{"formula": "intermetallic V3Cu", "sg": "Cmmm", "xc": "HSE06", "remark": "doubtful: it includes the strain energy of another functional's geometry", "formation energy [eV/atom]": 0.01}
{"formula": "zirconium titanium telluride (ZrTi2Te6)", "sg": "P-31m", "xc": "LDA", "remark": "doubtful: it includes the strain energy of another functional's geometry", "formation energy [eV/atom]": -0.74}
{"formula": "ScBi3Se6", "sg": "P21/m", "xc": "r2SCAN", "formation energy [eV/atom]": -0.73}
{"formula": "Ba2SrTaO6", "sg": "C2/m", "xc": "PBEsol", "formation energy [eV/atom]": -2.81}
{"formula": "AlB2-type TiB2", "sg": "P6/mmm", "xc": "PBEsol", "formation energy [eV/atom]": -1.13, "experiment": "formation enthalpy = -77.4 kcal/mol, or -1.12 eV/atom (298 K, oxygen bomb calorimetry)"}
{"formula": "Ba2PtSi", "sg": "R3m", "xc": "HSE06", "remark": "doubtful: it includes the strain energy of another functional's geometry", "formation energy [eV/atom]": -0.75}
{"formula": "intermetallic Ba3Pd2Ag7", "sg": "R-3m", "xc": "AM05", "remark": "doubtful: it includes the strain energy of another functional's geometry", "formation energy [eV/atom]": -0.23}
{"formula": "palladium nickel tin germanide (Pd2Ni2SnGe)", "sg": "P-1", "xc": "PBEsol", "formation energy [eV/atom]": -0.40}